| Crystal | Space group | Case | Method | Remark | Result |
|---|---|---|---|---|---|
| NaAs | P4/mmm, No. 123 | - | SevenNet-l3i5 (machine-learned potential) | - | lowest zone-center optical phonon frequency (negative if imaginary) 131.0 cm^-1 |
| GeBi2Te4 | - | sheet, +1% biaxial strain in its plane | hybrid DFT (HSE06) | doubtful | conduction band minimum below the vacuum level 4.40 eV |
| Fe2Ni | Fd-3m | - | DFT (r2SCAN) | - | calculated VBM–CBM gap 0.00 eV |
| GaVC2 | R3m | - | PET-OMat-S (machine-learned potential) | - | lowest zone-center optical phonon frequency (negative if imaginary) 138.0 cm^-1 |